First-principles data

1. p(2×2) asymmetric-dimer reconstruction of clean Ge(100), surface Ge atom (bonded to 3 Ge, and to O of the adsorbate; 0.4 Å below the adsorbate-free surface's top heavy atom) beside the adsorbed product of the step MeOH → OMe* + H* (MeOH dissociates at a bond to H), at a coverage of 0.78/nm²: r²SCAN on r²SCAN+rVV10 geometries (remark: the product may have lower forms) Bader charge of Ge (ground state) 0.65 e, Bader charge of Ge (with the core hole, counting its charge) 0.43 e